compound  case  method  remark  energy of the pre-reaction complex relative to the gas-phase molecule and the bare glass [eV]
vitreous La2Si2O7  reaction La-O + CH3OH → La-OCH3 + H-O of one molecule with one La-O bond, at one 2.74 Å bond picked as typical, with the attacked La bonded to 7 O, and the leaving O to 4 La at angles of 94°, 105° and 133° to the bond  PBE0-D3(BJ) on r²SCAN+rVV10 geometries  not checked against measurements; a learned potential made the glass; other bonds change too; the search is unsure in glasses with a metal  1.38
vitreous Al2SiO5  reaction Al-O + HCl → Al-Cl + H-O of one molecule with one Al-O bond, at one 1.81 Å bond picked as typical, with the attacked Al bonded to 4 O, and the leaving O to 1 Si and 2 Al at angles of 112° and 122° to the bond  r²SCAN+rVV10  not checked against measurements; a learned potential made the glass; other bonds change too; the search is unsure in glasses with a metal  -0.18
vitreous GeSe  reaction Ge-Se + H2 → Ge-H + H-Se of one molecule with one Ge-Se bond, at one 2.53 Å bond picked for a low transition state, with the attacked Ge bonded to 2 Se and 1 Ge, and the leaving Se to 2 Ge at an angle of 99° to the bond  r²SCAN on r²SCAN+rVV10 geometries  not checked against measurements; a learned potential made the glass  0.11
vitreous Hf2Si2O5N2  reaction Si-N + HCl → Si-Cl + H-N of one molecule with one Si-N bond, at one 1.75 Å bond picked for a low transition state, with the attacked Si bonded to 2 O and 2 N, and the leaving N to 3 Si at angles of 110° and 120° to the bond  r²SCAN on r²SCAN+rVV10 geometries  not checked against measurements; a learned potential made the glass; other bonds change too; the search is unsure in glasses with a metal  1.19